When γ-InSe in space group R3m with N on 6.25% of its Se sites, N(N) = 1.1×10²¹ cm⁻³ (bulk layered crystal, periodic array of neutral dopants, site beside 3 In (in its layer's upper half, along z), at the undoped r2SCAN+rVV10 lattice, site symmetry 3m, no spin-orbit coupling) is calculated with LAK on r²SCAN+rVV10 geometries (remark: not checked against measurements; another form is close in energy, and other methods may prefer it; its carriers are neither clearly free nor bound; the valence band edge is ill-defined), the calculated centroid of the minority-spin N p-derived in-gap level, measured from the valence band maximum is 0.28 eV, the calculated bottom of the N p in-gap level in the minority-spin channel, referenced to the valence band maximum is 0.01 eV, the calculated maximum energy of the minority-spin N p-derived gap states above the VBM is 0.37 eV, the electron filling of the spin-minority N p-derived gap level is 0.0 % and the fraction on the nitrogen atom of the minority-spin N p level in the gap is 44 %.